Simulation summary

Within r²SCAN, interstitial H paired with Ti substituting for Al in cubic aluminum (Al) (space group Fm3̄m, no. 225) (108-site supercell, 1.80 Å apart, sharing 3 host neighbours, H beside 3 Al) (remark: not checked against measurements) is found to have a binding energy E_b (positive values indicate an attractive interaction) of 0.286 eV.
Within optB88-vdW//PBE0-D3(BJ), the gas-phase reaction Al(CH3O)Cl2 → Al(HCHO)Cl2 + H (remark: not checked against measurements) is found to have a molar enthalpy of reaction at 298 K of 390.9 kJ/mol.
The antiphase domain boundary on (110) in cubic cadmium telluride (CdTe) (space group F4̄3m, no. 216) (after sliding sideways from the ideal structure, with 10×10²⁰ free electrons per cm³) was studied in LDA on r2SCAN geometries (remark: not checked against measurements), where its fault energy per unit area equals 663 mJ/m².
Within GGA-PBEsol, diffusion of the Al vacancy in bulk RhAl (remark: the same calculation in r2SCAN missed its lab check) is found to have an activation barrier for migration of 2.15 eV.
Within PBE0-D3(BJ)//ωB97X-D3(BJ), the reaction Fe(CO)₃(NH₃)(g) + e⁻ → Fe(CO)₃(g) + NH₃⁺(g) + 2e⁻ (remark: not checked against measurements) is found to have an E_th (thermochemical, 0 K) of 11.26 eV.
Within ωB97M-V//ωB97X-D3(BJ), gaseous AlI2⁻ (anion of: aluminium diiodide) is found to have a spin multiplicity of the lowest electronic state of 1.
Within HSE, the Znᵢ defect in diamond-cubic germanium (net spin 1 μB at charge +1 and 0 μB at charge 0) is found to have a transition level ε(+/0) measured from the VBM of 0.44 eV and a transition level ε(+/0) measured down from the CBM of 0.35 eV.
substitutional Sn at a lattice site 2.3 Å below the stepped Ru(101̄5) surface was studied in BEEF-vdW on rescaled rev-vdW-DF2 geometries (remark: the same calculation in rev-vdW-DF2 missed its lab check on pure metals), where its substitution energy referenced to solid α-Sn and solid Ru equals 0.49 eV and its seg. energy (ref. like site at depth 3.9 Å, negative favors this site) equals -0.11 eV.
a Si dangling bond (backed by three Si) near the interface of HfO2/SiO2 on Si(001) (0.6 Å into the Si from interface 4, the lower (001) face of Si against SiO2, total charge 0, reaction: Si• + NH3 → Si-NH2 + H) was studied in r2SCAN + harmonic transition-state theory (remark: one path at one site in one model; the released atom ends up bonded, not free; the bonds that change differ from those named; the products have a lower arrangement; only H's modes are counted; no tunnelling; not checked against measurements), where its reverse H/D kinetic isotope effect at 125 °C equals 2.0 and its reverse H/D kinetic isotope effect at 400 °C equals 1.7.
Within r2SCAN+rVV10, the band of the symmetric Si-Cl stretch of Cl bonded to Si (mixed with the Si-Si stretch of SiH bonded to two Cl and Si; one mode per cell) at the reacting site after the step SiHCl3(g) → SiHCl2* + Cl* (at two bonded surface atoms (bare Si and bare Si)) on H-terminated Si(110) (apart from the reaction site) (1.3 nm² cell) (remark: the product may have lower forms) is found to have an average length of the stretching bonds of 2.054 Å, a bond-projected interatomic force constant in Cartesian coordinates of 14.5 eV/Å² and a relative weight of the specified vibration in the band of 62 %.
Within PBE0-D3(BJ)//ωB97X-D3(BJ), dissociative electron capture by gaseous SiH₂Br₂ to give SiH₂Br + Br⁻ (remark: not checked against measurements) is found to have an E_th (thermochemical, 0 K) of 0.60 eV.
gaseous SnCl3(OEt) (name: trichloro(ethoxo)tin) was studied in r2SCAN-D4//ωB97X-D3(BJ) (remark: not checked against measurements), where its IE_v equals 10.23 eV, its vertical electron affinity EA_v equals 0.92 eV, its electron affinity E(optimized neutral) − E(optimized anion) equals 2.35 eV and its vertical detachment energy (VDE) of the anion equals 3.44 eV.
Within HSE06 on r2SCAN geometries, an H atom (neighbours Zn at 1.71 Å (which has 3 O), In at 2.00 Å (4 O), In at 2.03 Å (4 O); nearest O at 2.69 and 2.70 Å) at an O vacancy holding one H (charge -1; as H on metal; the missing O was bonded to 2 In and 2 Zn; nearest metals Zn at 1.9 Å, In at 2.1 Å, In at 2.1 Å, Zn at 2.5 Å and In at 3.2 Å) in amorphous In-Ga-Zn oxide (In:Ga:Zn = 5:1:6) (remark: such values missed their lab check, which had only other elements; a learned potential made the glass; it may ionize in a larger cell; metals trap two of the electrons, and in HSE06 such forms are almost never as stable as charge +1; the sign means little, as η is near 1) is found to have a NQCC C_Q for ²H of 0.042 MHz and a η (EFG) of 0.95.
Within RPBE//rev-vdW-DF2, the elementary step AlCl₂F* + * → AlCl₂* + F* on Al₃Ti(110) with Al termination is found to have a forward barrier E_a,fwd, referenced to the adsorbed reactant of 0.55 eV and a transition-state energy relative to the gas-phase reactant of -0.82 eV.
Within transition-state theory on rev-vdW-DF2//r2SCAN+rVV10, methoxo(methyl)bis(methylcyclopentadienyl)hafnium adsorbed on clean molybdenum (110) surface (1.12 nm² cell) (remark: this method missed its lab check on desorption; crowded by its periodic images; the adsorbed molecule has a nearly broken bond) is found to have an Arrhenius activation energy of molecular desorption at 250 °C of 2.54 eV, a lg(k_des/s⁻¹), molecular desorption, T = 150 °C of -9.2, a lg(k_des/s⁻¹), molecular desorption, T = 250 °C of -3.4, a lg(k_des/s⁻¹), molecular desorption, T = 350 °C of 0.5 and a lg(k_des/s⁻¹), molecular desorption, T = 450 °C of 3.3.
Within r²SCAN, a single interstitial Bi atom in a-SiO₂ (charge -1, Fermi level at mid-gap, mean over cells' lowest sites) (remark: not checked against measurements; a learned potential made the glass) is found to have a solution energy referenced to bulk Bi of 4.56 eV and a solution energy relative to a free Bi atom of 2.28 eV.